Calculations on one Sc atom on free-standing monolayer 1H-WSe2 with one W vacancy with RPBE on r2SCAN+rVV10 geometries (remark: not checked against measurements; a trap on the path costs more to leave; from below, a trap on the path costs more to leave; leaving the opening costs more) yield a ΔE‡ for downward passage through the sheet, relative to the landing site on the upper face of 0.02 eV and a penetration barrier from below, relative to the landing site of 0.02 eV. With rev-vdW-DF2 on r2SCAN+rVV10 geometries, we obtain for single Li atom on suspended single-layer 1T-HfSe2 with one V_Se in the top face (remark: not checked against measurements; may not be converged; a trap on the path costs more to leave) a ΔE‡ for downward passage through the sheet, relative to the landing site on the upper face of 1.11 eV and a penetration barrier from below, relative to the landing site of 1.58 eV. Calculations on single Al atom on freestanding pristine monolayer 1H-MoTe2 with r2SCAN+rVV10 (remark: not checked against measurements; a trap on the path costs more to leave) yield a through-sheet diffusion barrier from where the atom lands of 1.46 eV. With rev-vdW-DF2 on r2SCAN+rVV10 geometries, we obtain for single Fe atom on freestanding pristine monolayer 1T-SnS2 (remark: not checked against measurements; assumes that the spin changes freely) a through-sheet diffusion barrier from where the atom lands of 1.81 eV. Calculations on one Na atom on free-standing monolayer 1H-MoS2 with one S vacancy in the upper face, at 4% biaxial tension with rev-vdW-DF2 on r2SCAN+rVV10 geometries (remark: not checked against measurements) yield a ΔE‡ for downward passage through the sheet, relative to the landing site on the upper face of 4.92 eV and a penetration barrier from below, relative to the landing site of 4.70 eV. With RPBE on r2SCAN+rVV10 geometries, we obtain for a single Ag atom on free-standing 1L 1H-MoS2 with one S vacancy in the upper face at ε = +2% (biaxial tension) (remark: not checked against measurements) a ΔE‡ for downward passage through the sheet, relative to the landing site on the upper face of 5.12 eV and a penetration barrier from below, relative to the landing site of 3.88 eV. With rev-vdW-DF2 on r2SCAN+rVV10 geometries, we obtain for one Zr atom on free-standing monolayer 1H-WS2 with two S vacancies, one in each face and as close as they can be (remark: not checked against measurements) a through-sheet diffusion barrier from where the atom lands of 4.94 eV. Calculations on single Y atom on suspended single-layer 1T-PtSe2 with one V_Se in the top face with HSE06+rVV10 on r2SCAN+rVV10 geometries (remark: not checked against measurements; from below, a trap on the path costs more to leave; leaving the opening costs more) yield a ΔE‡ for downward passage through the sheet, relative to the landing site on the upper face of 1.66 eV and a penetration barrier from below, relative to the landing site of 0.36 eV. With rev-vdW-DF2 on r2SCAN+rVV10 geometries, we obtain for one Ni atom on free-standing monolayer 1H-WSe2 with two neighbouring empty Se columns (remark: not checked against measurements; a trap on the path costs more to leave; assumes that the spin changes freely; leaving the opening costs more) a through-sheet diffusion barrier from where the atom lands of 1.05 eV. Calculations on W adatom on free-standing 1L 1H-MoS2 with a V_Mo + 3V_S defect complex of adjacent sites, cut from the upper face with rev-vdW-DF2 on r2SCAN+rVV10 geometries (remark: not checked against measurements; leaving the opening costs more) yield a ΔE‡ for downward passage through the sheet, relative to the landing site on the upper face of 0.09 eV and a penetration barrier from below, relative to the landing site of 0.45 eV. With HSE06+rVV10 on r2SCAN+rVV10 geometries, we obtain for single Bi atom on freestanding pristine monolayer 1H-WSe2 (remark: not checked against measurements; assumes that the spin changes freely) a through-sheet diffusion barrier from where the atom lands of 6.24 eV. With rev-vdW-DF2 on r2SCAN+rVV10 geometries, we obtain for one Hf atom on free-standing monolayer h-BN with a 21.8° tilt boundary of pentagons and heptagons, with B-B bonds (remark: not checked against measurements; an electronic state is unsure; from below, a trap on the path costs more to leave) a ΔE‡ for downward passage through the sheet, relative to the landing site on the upper face of 2.82 eV and a penetration barrier from below, relative to the landing site of 2.42 eV. Calculations on one Hf atom on free-standing monolayer 1H-MoSe2 with one Se vacancy in the upper face with HSE06+rVV10 on r2SCAN+rVV10 geometries (remark: not checked against measurements; from below, a trap on the path costs more to leave; the highest hop lies on one face, not in the crossing; assumes that the spin changes freely; leaving the opening costs more) yield a ΔE‡ for downward passage through the sheet, relative to the landing site on the upper face of 4.26 eV and a penetration barrier from below, relative to the landing site of 0.05 eV. Calculations on a single W atom on free-standing graphene with a single C vacancy (biaxial tension, 6%) with r2SCAN+rVV10 (remark: not checked against measurements; leaving the opening costs more) yield a through-sheet diffusion barrier from where the atom lands of 1.49 eV. With RPBE on r2SCAN+rVV10 geometries, we obtain for one Li atom on free-standing pristine monolayer 1T-ZrS2 (remark: not checked against measurements; may not be converged) a through-sheet diffusion barrier from where the atom lands of 3.28 eV. With r2SCAN+rVV10, we obtain for one Bi atom on free-standing monolayer 1H-WS2 with one W vacancy (remark: not checked against measurements; a trap on the path costs more to leave; leaving the opening costs more) a through-sheet diffusion barrier from where the atom lands of 1.56 eV.